Computed values

reaction Cu(acac)* → Cu(CH3C(O)CHC(CH2)O)* + H* on Al/Cu-terminated θ-CuAl2(101), acac: acetylacetonate; harmonic transition-state theory on r²SCAN+rVV10//rev-vdW-DF2 (remark: the same calculation in rev-vdW-DF2 missed its lab check on barriers; a lower minimum than the products' lies just after the saddle); log10 of the reverse reaction rate per site in s⁻¹ at unit coverages and 300 °C 5.7
reaction Si2H6* → 2 SiH3* on Ru/Si-terminated CsCl-type RuSi(110) precovered with 3.1 PF3 per nm², slab area 0.97 × 10⁻¹⁴ cm² per cell; harmonic transition-state theory on rev-vdW-DF2 (remark: this method missed its lab check on clean surfaces' barriers; the barrier may be too low, as DFT didn't follow the whole path); log10 of the reverse reaction rate per site in s⁻¹ at unit coverages and 300 °C 1.0; log10 of the reactive sticking coefficient at 300 °C, neglecting site blocking by the layer 0.0
detachment of the hexafluoroacetylacetonato ligand from Ir(hfac)(CO) to form Ir(CO) on Ir(100) (reactant and both products adsorbed), hfac: hexafluoroacetylacetonate; harmonic transition-state theory on r²SCAN+rVV10//rev-vdW-DF2 (remark: the same calculation in rev-vdW-DF2 missed its lab check on barriers; the barrier may be too low, as DFT didn't follow the whole path); log10 of the reverse reaction rate per site in s⁻¹ at unit coverages and 300 °C 5.9
reaction SiCl4* → SiCl3* + Cl* on Ni-terminated δ-Ni2Si(100) (axes b < a < c) precovered with 13.4 Si per nm², slab area 1.05 × 10⁻¹⁴ cm² per cell; harmonic transition-state theory on optB88-vdW//rev-vdW-DF2 (remark: the same calculation in rev-vdW-DF2 missed its lab check on clean surfaces' barriers; the surface itself rearranges; the saddle is mainly another motion than the bond's breaking); log10 of the reverse reaction rate per site in s⁻¹ at unit coverages and 300 °C -5.1
reaction Ru(CH3)(Cp)* → Ru(Cp)* + CH3* on Ru(0001); harmonic transition-state theory on r²SCAN+rVV10//rev-vdW-DF2 (remark: the same calculation in rev-vdW-DF2 missed its lab check on barriers; the barrier may be far too high, as the top wasn't joined to the reactant; no saddle, as the path falls straight to the products); log10 of the reverse reaction rate per site in s⁻¹ at unit coverages and 300 °C 4.3
elementary step SiH3SiH* → SiH3* + SiH* over silicon-terminated ZrSi2(021) indexed with c < a < b; harmonic transition-state theory on rev-vdW-DF2 (remark: this method missed its lab check on barriers; the barrier may be far too high, as the path may not begin at the reactant's lowest pose; the path may not begin at the reactant's pose); log10 of the reverse reaction rate per site in s⁻¹ at unit coverages and 300 °C 2.1
the reaction BBr3* → BBr2* + Br* on W(110); harmonic transition-state theory on optB88-vdW//rev-vdW-DF2 (remark: the same calculation in rev-vdW-DF2 missed its lab check on barriers; the saddle is mainly another motion than the bond's breaking); log10 of the reverse reaction rate per site in s⁻¹ at unit coverages and 300 °C -13.7
reaction Si2H6* → 2 SiH3* on Si-terminated tetragonal MoSi2(112) precovered with 1.8 C6H6 per nm², slab area 1.65 × 10⁻¹⁴ cm² per cell; harmonic transition-state theory on optB88-vdW//rev-vdW-DF2 (remark: the same calculation in rev-vdW-DF2 missed its lab check on clean surfaces' barriers; an adsorbed state may be short-lived); log10 of the reverse reaction rate per site in s⁻¹ at unit coverages and 300 °C -3.4
dissociation of adsorbed AlClI3 into AlI3* and Cl* on Al-terminated NiAl(100); harmonic transition-state theory on rev-vdW-DF2 (remark: this method missed its lab check on barriers); log10 of the reverse reaction rate per site in s⁻¹ at unit coverages and 300 °C 11.3
H2O* + I* → HI* + OH* on the Si-terminated HfSi(210) surface (b < c < a); harmonic transition-state theory on optB88-vdW//rev-vdW-DF2 (remark: the same calculation in rev-vdW-DF2 missed its lab check on barriers); log10 of the reverse reaction rate per site in s⁻¹ at unit coverages and 300 °C 10.4
elementary step Co(CO)2(NO)* → Co(CO)2* + NO* on CoAl(110) with mixed Al/Co termination; harmonic transition-state theory on optB88-vdW//rev-vdW-DF2 (remark: the same calculation in rev-vdW-DF2 missed its lab check on barriers; a ligand is bound by another atom than usual); log10 of the reverse reaction rate per site in s⁻¹ at unit coverages and 300 °C 4.8
formation of Al(CH3)2* and H* from AlH(CH3)2* on the Al/Sc-terminated Al3Sc(111) slab with I preadsorbed at an areal density of 5.2 nm⁻², slab area 1.16 × 10⁻¹⁴ cm² per cell; harmonic transition-state theory on r²SCAN+rVV10//rev-vdW-DF2 (remark: the same calculation in rev-vdW-DF2 missed its lab check on clean surfaces' barriers; the layer rearranges into a higher form than its reference, and a lower one may exist); log10 of the reverse reaction rate per site in s⁻¹ at unit coverages and 300 °C 9.2
acac loss from adsorbed SiI2OC(CH3)(CHC(CH3)(O)), giving acac* + SiI2*, on Co/Si-terminated CoSi2(110), acac: acetylacetonate; harmonic transition-state theory on rev-vdW-DF2 (remark: this method missed its lab check on barriers; an adsorbate has partly split); log10 of the reverse reaction rate per site in s⁻¹ at unit coverages and 300 °C 8.7
the reaction MoCp2Cl2* + O* → Mo(cyclo[CCHCHCHCH])CpCl2* + OH* on Mo(110); harmonic transition-state theory on RPBE//rev-vdW-DF2 (remark: an adsorbate's ring lies on the surface, and has nearly left its metal; the path may rise further; the barrier may be far too high, as the path may not begin at the reactant's lowest pose; only an estimate, as no saddle converged; further bonds break past the saddle); log10 of the reverse reaction rate per site in s⁻¹ at unit coverages and 300 °C -9.1
reaction SiH4* → SiH3* + H* on Si-terminated MnP-type RhSi(011) (axes b < a < c) precovered with 4.4 PF3 per nm², slab area 1.58 × 10⁻¹⁴ cm² per cell; harmonic transition-state theory on r²SCAN+rVV10//rev-vdW-DF2 (remark: the same calculation in rev-vdW-DF2 missed its lab check on clean surfaces' barriers; no saddle was found on the path); log10 of the reverse reaction rate per site in s⁻¹ at unit coverages and 300 °C 8.2
SiH2I2* → SiHI2* + H*, Ni/Si-terminated NiSi(111), 1.3 iPr-amd nm⁻² precoverage, 1.54 nm² cell, iPr-amd: N,N'-diisopropylacetamidinate; harmonic transition-state theory on RPBE//rev-vdW-DF2; log10 of the reverse reaction rate per site in s⁻¹ at unit coverages and 300 °C 1.2
SiBr2* → SiBr* + Br* on the Sc/Si-terminated ScSi(010) surface (lattice constants c < a < b); harmonic transition-state theory on r²SCAN+rVV10//rev-vdW-DF2 (remark: the same calculation in rev-vdW-DF2 missed its lab check on barriers; an adsorbate has partly split; no saddle was found on the path); log10 of the reverse reaction rate per site in s⁻¹ at unit coverages and 300 °C 0.3
OH dissociation (OH* → H* + O*) on Al/Rh-terminated RhAl(110) carrying 8.9 preadsorbed O per square nanometre, slab area 1.01 × 10⁻¹⁴ cm² per cell; harmonic transition-state theory on rev-vdW-DF2 (remark: this method missed its lab check on clean surfaces' barriers; the surface itself rearranges; the layer rearranges into a higher form than its reference, and a lower one may exist; the barrier may be too high, as the path starts above the reactants' lowest state; may include a further rebuilding of the surface); log10 of the reverse reaction rate per site in s⁻¹ at unit coverages and 300 °C 4.6
splitting of surface-bound Ta(CH3OH)(CH3O)4(NH2) into surface-bound Ta(CH3O)4(NH2) and CH3OH on the nitrogen-terminated (10-11) face of the epsilon phase of TaN; harmonic transition-state theory on r²SCAN+rVV10//rev-vdW-DF2 (remark: the same calculation in rev-vdW-DF2 missed its lab check on barriers; a bond is so stretched that an adsorbate may be little more than its pieces); log10 of the reverse reaction rate per site in s⁻¹ at unit coverages and 300 °C -3.8
RhCl(CO)2* + AlH3* → AlH3Cl* + Rh(CO)2* on Rh(111); harmonic transition-state theory on RPBE//rev-vdW-DF2 (remark: a ligand is bound by another atom than usual); log10 of the reverse reaction rate per site in s⁻¹ at unit coverages and 300 °C -4.7
reaction CoCp2* → Co(cyclo[CCHCHCHCH])(Cp)* + H* on Co/Si-terminated CoSi(100); harmonic transition-state theory on rev-vdW-DF2 (remark: this method missed its lab check on barriers; an adsorbate's ring lies on the surface, and has nearly left its metal); log10 of the reverse reaction rate per site in s⁻¹ at unit coverages and 300 °C 1.1
the reaction Si2H6* + Br* → SiH3SiH2* + HBr* on Si-terminated NbSi2(10-12) precovered with 6.5 Br per nm², 1.53 nm² cell; harmonic transition-state theory on r²SCAN+rVV10//rev-vdW-DF2 (remark: the same calculation in rev-vdW-DF2 missed its lab check on clean surfaces' barriers; the surface itself rearranges; the layer rearranges into a higher form than its reference, and a lower one may exist; an adsorbed state may be short-lived; the barrier may be too high, as the path starts above the reactants' lowest state); log10 of the reverse reaction rate per site in s⁻¹ at unit coverages and 300 °C -4.5
hydrogen loss from adsorbed SiH2I2 (SiH2I2* → SiHI2* + H*) on the Si/Ti-terminated C54-TiSi2(131) slab with bulk axes a < b < c; harmonic transition-state theory on r²SCAN+rVV10//rev-vdW-DF2 (remark: the same calculation in rev-vdW-DF2 missed its lab check on barriers; it probably has a faster way to split); log10 of the reverse reaction rate per site in s⁻¹ at unit coverages and 300 °C 5.6; reactive sticking coefficient at 300 °C (log10) 0.0
Si3H8* ⟶ SiH3SiHSiH3* + H* on a 5.1 nm⁻² F-precovered, Si-terminated IrSi(011) surface (b < a < c), slab area 1.57 × 10⁻¹⁴ cm² per cell; harmonic transition-state theory on rev-vdW-DF2 (remark: this method missed its lab check on clean surfaces' barriers; a bond is so stretched that an adsorbate may be little more than its pieces; an adsorbed state may be short-lived; the saddle is mainly another motion than the bond's breaking); log10 of the reverse reaction rate per site in s⁻¹ at unit coverages and 300 °C -3.2